DFT results

Compound; Symmetry; Functional; Remark; Result
orthorhombic Pb3Te2S; Immm, No. 71; hybrid DFT (HSE06); -; "calculated minimum vertical gap between the valence and conduction bands 0.89 eV; calculated E_gap with SO coupling 0.18 eV; calculated smallest same-k valence-to-conduction gap with SOC 0.21 eV"
rhombohedral Rb3PaPu3Se8; R-3m, No. 166; hybrid DFT (HSE06); -; calculated minimum vertical gap between the valence and conduction bands 1.90 eV
cubic Cs2HfAt6; Fm-3m, No. 225; hybrid DFT (HSE06); -; "calculated minimum vertical gap between the valence and conduction bands 2.57 eV; calculated E_gap with SO coupling 1.84 eV; calculated smallest same-k valence-to-conduction gap with SOC 1.84 eV"
monoclinic RbYSi2O6; C2/c, No. 15; hybrid DFT (HSE06); -; "calculated minimum vertical gap between the valence and conduction bands 6.82 eV; calculated E_gap with SO coupling 6.82 eV"
rhombohedral Na9ScMo6O24; R-3, No. 148; hybrid DFT (HSE06); -; "calculated minimum vertical gap between the valence and conduction bands 5.74 eV; calculated E_gap with SO coupling 5.71 eV"
triclinic Ba8Ga10O5(BO3)12; P-1, No. 2; hybrid DFT (HSE06); -; "calculated minimum vertical gap between the valence and conduction bands 5.57 eV; calculated E_gap with SO coupling 5.53 eV"
monoclinic KSeO2Cl; P2_1/m, No. 11; hybrid DFT (HSE06); -; "calculated minimum vertical gap between the valence and conduction bands 2.97 eV; calculated E_gap with SO coupling 2.96 eV"
orthorhombic SbOF3; P2_12_12_1, No. 19; DFT (r2SCAN); -; "calculated minimum vertical gap between the valence and conduction bands 3.02 eV; calculated E_gap with SO coupling 3.00 eV"
monoclinic KAsBr3; C2/m, No. 12; hybrid DFT (HSE06); -; "calculated minimum vertical gap between the valence and conduction bands 3.33 eV; calculated E_gap with SO coupling 3.28 eV"
Er3CuSnS7; P63; hybrid DFT (HSE06); 4f levels left out; "calculated minimum vertical gap between the valence and conduction bands 2.48 eV; calculated E_gap with SO coupling 2.47 eV; calculated smallest same-k valence-to-conduction gap with SOC 2.47 eV"
trigonal (NH4)2TiF6 (ammonium hexafluorotitanate); P-3m1, No. 164; hybrid DFT (HSE06); -; "calculated minimum vertical gap between the valence and conduction bands 7.19 eV; calculated E_gap with SO coupling 7.18 eV"
monoclinic C8H6Cl4CuN4; P2_1/c, No. 14; hybrid DFT (HSE06); -; calculated minimum vertical gap between the valence and conduction bands 3.36 eV